crystal & space group & case & method & remark & result \\
\hline
the transition state of the gas-phase oxidative addition Pt(CH3)2 + SiHCl3 → PtH(SiCl3)(CH3)2 & - & singlet path, step 2 of 2 & ωB97X-D3(BJ) & - & d(Si–H) for the bond broken by the reaction 1.75 Å; Si-H MBO (bond broken on reaction) 0.41; d(Pt–Si) for the bond formed by the reaction 2.28 Å; Mayer bond order of the new Pt–Si bond made by the reaction 0.86; d(Pt–H) for the bond formed by the reaction 1.67 Å; Mayer bond order of the new Pt–H bond made by the reaction 0.50 \\
CF4 adsorbed on hydroxylated monoclinic HfO2(001) with 7.6 × 10¹⁴ bridging OH per cm² & - & associative (non-dissociative) adsorption at 0.95 nm⁻² & ωB97M-V//r²SCAN+rVV10 & not checked against measurements & adsorbate binding energy E_b (more negative = stronger binding) -0.31 eV \\
indium phosphide & - & tin–vacancy complex (Sn_{In}–V_{P}), charge +2, atom: In with 3 P at 2.50 to 2.51 Å, 2.9 Å from the defect & r²SCAN ΔSCF & such values missed their lab check, which had only other elements; one k-point can split like atoms by about 0.3 eV & change in indium 3d binding energy from its perfect-crystal value 0.94 eV; In 3d initial-state CLS vs. defect-free bulk 1.02 eV; core-hole screening component of the indium 3d XPS chemical shift vs. the defect-free crystal -0.08 eV \\
tetragonal SrTiO3 & I4/mcm & Ni on Ti's site, charge -2, spin 1, about C4h symmetry, nucleus: Ni with 6 O at 2.04 Å, part of the defect and with the most spin & r²SCAN on HSE06 geometries & transition-metal guests' couplings missed their lab check; some of the distortion may be the host's own; the orbital term is left out, and may be large & dipolar hyperfine parameter T for ⁶¹Ni (A_∥ = A_iso + 2T) -0.03 MHz \\
freestanding Hf0.5Zr0.5O2 membrane with (001) faces and 6 cation layers, derived from the polar oIII polymorph (Pca2_1) & - & polar along c, Hf and Zr alternating plane by plane, 1×2 supercell, 2 OH⁻ added to the positive end and 2 H⁺ added to the negative end of the polarization, 1 Be replacing Hf and 1 missing O per 53 Å² cell, dopants placed in the outermost cation layer at the positive end & PBEsol on r²SCAN+rVV10 geometries & not checked against measurements; includes a lasting rearrangement of the host & energy of solution per Be ion, wurtzite BeO taken up, monoclinic HfO2 given off 0.768 eV per Be \\
aluminum nitride & - & calcium–vacancy complex (Ca_{Al}–V_{N}), N↑ − N↓ equivalent to 1 μB at q = -1 and 0 μB at q = -2 & HISS + one-dimensional multiphonon theory with HSE06 coupling & a lower electronic state was found; depends on where the coupling is taken; such values missed their lab check badly, and real capture can be far faster & direct nonradiative multiphonon electron capture cross section at T = 300 K, initial charge state -1 2.3e-19 cm² \\
amorphous In-Ga oxide (In:Ga = 1:5) & - & Ga atom (bonded to 5 O at 1.88 to 2.00 Å) (the higher in coupling of 2 such), defect-free, quenched sample 5 & r²SCAN with semicore states & such values missed their lab check; a learned potential made the glass & ⁷¹Ga C_Q 26.5 MHz \\
zero-bias MIM junction of FE HfO2(001) (Pca2_1) with W(110) on both sides & - & 8 cation planes thick, bcc W strained to fit the film, abrupt single-domain model, polarization counted from cubic fluorite, with 1/2 O removed for each outermost cation at its top interface, polarized toward the top interface & LDA on r²SCAN+rVV10 geometries & the same calculation in HSE06 missed its lab check & conduction-band offset from the electrode Fermi level (P away from the interface) 1.40 eV; electron Schottky barrier height with polarization pointing toward the interface 1.18 eV; φ_Bp at the interface where P points from the electrode into the film 2.89 eV; hole barrier height for polarization directed toward the interface 3.11 eV \\
5-atom Nb cluster on the Ti(0001) surface & - & energetically best arrangement flat on the substrate & DFT-PBEsol & the program warned about an electronic state; the slab's magnetism may be an artefact & d_min(Nb-Nb) in the cluster 2.65 Å; shortest distance to a surface Ti atom 2.53 Å; Σm_Hirshfeld over the cluster atoms (spin only) 0.0 Bohr magnetons; metal–support adhesion energy of the whole cluster, with the free cluster held in its adsorbed shape (positive if bound) 19.99 eV \\
reaction of SiH2ClNH2 with NH3 to form SiH2(NH2)2 and HCl in the gas phase & - & - & PBE0-D3(BJ)//ωB97X-D3(BJ) & - & reaction enthalpy ΔH_r (298 K) 46.8 kJ mol⁻¹ \\
the third transition state in the aqueous cleavage of the Ge-Ge bond of Ge(GeH3)(OH)2-GeH3 (a cluster model of germanium) by F⁻ & - & 1 further explicit water, etchant at 1 mol/L, associative path; at this point: H transfer & B3LYP-D4/C-PCM & - & Ge–Ge(leaving group) distance 4.157 Å; magnitude of the imaginary vibrational frequency 1377 cm-1 \\
amorphous indium zinc oxide with an atomic In:Zn ratio of 1:1 & - & O atom (bonded to 3 In and 1 Zn; 3.99 Å from the defect) at interstitial H (charge +1; as a hydroxyl; nearest metals In at 2.6 Å, Zn at 2.6 Å, In at 2.6 Å, In at 2.7 Å and In at 3.2 Å) & DFT-r2SCAN & such values missed their lab check; a learned potential made the glass & ¹⁷O QCC (C_Q) 2.31 MHz; EFG asymmetry parameter η 0.57 \\